DFT results

Crystal	Symmetry	Case	Functional	Electron affinity [eV]
RbAgH2Br4	I222	(010) surface, 12.1 Å film	PBEsol	2.85
Hg3STe2	Imm2	(100) surface, 8.9 Å film	r²SCAN+D4	4.29
monoclinic PdSmKO3(1 0 0) surface	C2/m	6.3 Å thick film	HSE12	1.36
Sc2MoO6	P42/mnm	(001) surface, 13.9 Å film	r²SCAN	2.51